First-principles data

BEEF-vdW run on Ag7Cu3 (110) surface in P4/mmm, No. 123, 8.1 Å film finished: E_vac − E_F = 4.45 eV
r2SCAN run on ZrGa2 in Cmmm, (010) surface, 6.4 Å film (remark: doubtful) finished: E_vac − E_F = 4.02 eV
PBEsol run on PdAu2Sn2Sb2 (010) surface in C2/m, No. 12, 10.6 Å film finished: E_vac − E_F = 4.54 eV
LDA run on Y2CoAl4Ge2, (001)-oriented slab, about 10 Å thick (on the ordered crystal's own axes) finished: E_vac − E_F = 3.05 eV